| Crystal | Symmetry | Case | Method | Result |
|---|---|---|---|---|
| Rb2Li2CaZnSe4 | C222 | - | HSE | calculated band gap 3.04 eV |
| Ti4AuSiN2 | P-6m2 | - | r²SCAN | lattice constant a 3.005 Å; lattice constant c 13.10 Å; density 7.206 g/cm³; mean distance to the nearest neighbour 2.243 Å |
| Sb2SnSe5 | P1 | -2.4% biaxial strain in the (001) plane | HSE06+D3(BJ) | calculated band gap 2.04 eV |
| AlGaS2Te | Cc | - | HSE | mean electron effective mass 0.41 m_e |